Simulation summary

At the DFT-r2SCAN level, TiIrO4 in Cmmm shows an elongation of the equilibrium shape of 1.14, a flatness of the equilibrium shape of 1.42, a share of the equilibrium shape on its main form of face of 35 %, a mean surface energy of the equilibrium shape of 1.39 J/m², a formation energy of a 5 nm particle of -1.942 eV per atom and a sphericity of the equilibrium shape of 0.89.
According to DFT-r2SCAN, Sr3ScCrO6 in R-3c has an elongation of the equilibrium shape of 1.36, a flatness of the equilibrium shape of 1, a share of the equilibrium shape on its main form of face of 47 %, a mean surface energy of the equilibrium shape of 1.247 J/m², a formation energy of a 5 nm particle of -3.014 eV per atom and a sphericity of the equilibrium shape of 0.93.
According to DFT-r2SCAN, orthorhombic ZnAs (remark: with most of the surface rearranged) has an elongation of the equilibrium shape of 1.08, a flatness of the equilibrium shape of 1.06, a share of the equilibrium shape on its main form of face of 60 %, a mean surface energy of the equilibrium shape of 0.546 J/m², a formation energy of a 5 nm particle of -0.112 eV per atom and a sphericity of the equilibrium shape of 0.92.
At the r²SCAN+rVV10 level, Ruddlesden-Popper Sr3Fe2O6 shows an elongation of the equilibrium shape of 1, a flatness of the equilibrium shape of 1.16, a share of the equilibrium shape on its main form of face of 34 %, a mean surface energy of the equilibrium shape of 1.07 J/m², a formation energy of a 5 nm particle of -2.459 eV per atom and a sphericity of the equilibrium shape of 0.91.
At the r²SCAN+D4 level, Th2SiCl2 in P-3m1 shows an elongation of the equilibrium shape of 1, a flatness of the equilibrium shape of 8.42, a share of the equilibrium shape on its main form of face of 79 %, a mean surface energy of the equilibrium shape of 0.24 J/m² and a sphericity of the equilibrium shape of 0.48.
At the r²SCAN+rVV10 level, Y3SbTe2 in C2/m shows an elongation of the equilibrium shape of 1, a flatness of the equilibrium shape of 1.001, a share of the equilibrium shape on its main form of face of 67 %, a mean surface energy of the equilibrium shape of 0.62 J/m², a formation energy of a 5 nm particle of -1.371 eV per atom and a sphericity of the equilibrium shape of 0.81.
At the DFT-r2SCAN level, SrSc2O4 in Cmcm shows an elongation of the equilibrium shape of 1.33, a flatness of the equilibrium shape of 1.09, a share of the equilibrium shape on its main form of face of 56 %, a mean surface energy of the equilibrium shape of 1.08 J/m², a formation energy of a 5 nm particle of -3.499 eV per atom and a sphericity of the equilibrium shape of 0.869.
At the r²SCAN+rVV10 level, LaSnBi in Cmcm shows an elongation of the equilibrium shape of 1.03, a flatness of the equilibrium shape of 1, a share of the equilibrium shape on its main form of face of 18 %, a mean surface energy of the equilibrium shape of 0.92 J/m², a formation energy of a 5 nm particle of -0.642 eV per atom and a sphericity of the equilibrium shape of 0.96.
According to DFT-r2SCAN, V12IrGe3 in Pmmm has an elongation of the equilibrium shape of 1.01, a flatness of the equilibrium shape of 1.01, a mean surface energy of the equilibrium shape of 2.60 J/m², a formation energy of a 5 nm particle of -0.157 eV per atom and a sphericity of the equilibrium shape of 0.97.
According to r²SCAN+rVV10, Li3MgPt2 in Pmm2 has an elongation of the equilibrium shape of 1, a flatness of the equilibrium shape of 1.396, a share of the equilibrium shape on its main form of face of 32 %, a mean surface energy of the equilibrium shape of 1.05 J/m², a formation energy of a 5 nm particle of -0.415 eV per atom and a sphericity of the equilibrium shape of 0.92.
At the r²SCAN+rVV10 level, NaAg8Al4 in I4/mmm shows an elongation of the equilibrium shape of 1, a flatness of the equilibrium shape of 1.051, a share of the equilibrium shape on its main form of face of 26 %, a mean surface energy of the equilibrium shape of 1.22 J/m², a formation energy of a 5 nm particle of 0.091 eV per atom and a sphericity of the equilibrium shape of 0.97.
According to r²SCAN+D4, 1T-ZrSe2 in P-3m1 has an elongation of the equilibrium shape of 1, a flatness of the equilibrium shape of 4.9, a share of the equilibrium shape on its main form of face of 67 %, a mean surface energy of the equilibrium shape of 0.27 J/m², a formation energy of a 5 nm particle of -1.494 eV per atom and a sphericity of the equilibrium shape of 0.63.
At the DFT-r2SCAN level, La4SiO2 in Cmcm shows an elongation of the equilibrium shape of 1.07, a flatness of the equilibrium shape of 1.273, a share of the equilibrium shape on its main form of face of 22 %, a mean surface energy of the equilibrium shape of 0.76 J/m², a formation energy of a 5 nm particle of -1.815 eV per atom and a sphericity of the equilibrium shape of 0.94.
At the DFT-r2SCAN level, TiCoNi2 in Amm2 shows an elongation of the equilibrium shape of 1, a flatness of the equilibrium shape of 1.04, a mean surface energy of the equilibrium shape of 2.59 J/m², a formation energy of a 5 nm particle of -0.114 eV per atom and a sphericity of the equilibrium shape of 0.96.
At the r²SCAN+D4 level, nevskite (BiSe) in P-3m1 shows an elongation of the equilibrium shape of 1, a flatness of the equilibrium shape of 3.43, a share of the equilibrium shape on its main form of face of 64 %, a mean surface energy of the equilibrium shape of 0.26 J/m², a formation energy of a 5 nm particle of -0.278 eV per atom and a sphericity of the equilibrium shape of 0.71.
According to DFT-r2SCAN, MnFeGa in Pnma has an elongation of the equilibrium shape of 1.11, a flatness of the equilibrium shape of 1.05, a share of the equilibrium shape on its main form of face of 22 %, a mean surface energy of the equilibrium shape of 1.76 J/m², a formation energy of a 5 nm particle of 0.020 eV per atom and a sphericity of the equilibrium shape of 0.96.
According to r²SCAN+rVV10, Lu5In3 in P63/mcm has an elongation of the equilibrium shape of 1, a flatness of the equilibrium shape of 1.17, a share of the equilibrium shape on its main form of face of 24 %, a mean surface energy of the equilibrium shape of 1.354 J/m², a formation energy of a 5 nm particle of -0.179 eV per atom and a sphericity of the equilibrium shape of 0.97.
According to r²SCAN+rVV10, Ba2Ni2Ga in R-3m has an elongation of the equilibrium shape of 1, a flatness of the equilibrium shape of 1.91, a share of the equilibrium shape on its main form of face of 41 %, a mean surface energy of the equilibrium shape of 0.55 J/m², a formation energy of a 5 nm particle of -0.111 eV per atom and a sphericity of the equilibrium shape of 0.86.
At the DFT-r2SCAN level, Ti3Cu3O in Fd-3m shows an elongation of the equilibrium shape of 1, a flatness of the equilibrium shape of 1, a mean surface energy of the equilibrium shape of 1.969 J/m², a formation energy of a 5 nm particle of -0.726 eV per atom and a sphericity of the equilibrium shape of 0.98.
According to DFT-r2SCAN, Hf4GaN2 in Cmcm has an elongation of the equilibrium shape of 1.09, a flatness of the equilibrium shape of 1.03, a share of the equilibrium shape on its main form of face of 45.2 %, a mean surface energy of the equilibrium shape of 1.93 J/m², a formation energy of a 5 nm particle of -1.068 eV per atom and a sphericity of the equilibrium shape of 0.91.
At the r²SCAN+rVV10 level, EuTl3 in P63/mmc shows an elongation of the equilibrium shape of 1, a flatness of the equilibrium shape of 1.01, a mean surface energy of the equilibrium shape of 0.712 J/m², a formation energy of a 5 nm particle of -0.208 eV per atom and a sphericity of the equilibrium shape of 0.97.
According to r²SCAN+rVV10, Cu2MgGeTe4 in I-42m has an elongation of the equilibrium shape of 1, a flatness of the equilibrium shape of 1.16, a mean surface energy of the equilibrium shape of 0.525 J/m², a formation energy of a 5 nm particle of -0.195 eV per atom and a sphericity of the equilibrium shape of 0.96.
At the DFT-r2SCAN level, Cr6CN2 in P-31m shows an elongation of the equilibrium shape of 1.01, a flatness of the equilibrium shape of 1, a share of the equilibrium shape on its main form of face of 36 %, a mean surface energy of the equilibrium shape of 2.09 J/m², a formation energy of a 5 nm particle of -0.120 eV per atom and a sphericity of the equilibrium shape of 0.95.
According to DFT-r2SCAN, tetragonal Ta5Si3 has an elongation of the equilibrium shape of 1, a flatness of the equilibrium shape of 1.18, a share of the equilibrium shape on its main form of face of 29 %, a mean surface energy of the equilibrium shape of 2.53 J/m², a formation energy of a 5 nm particle of -0.307 eV per atom and a sphericity of the equilibrium shape of 0.97.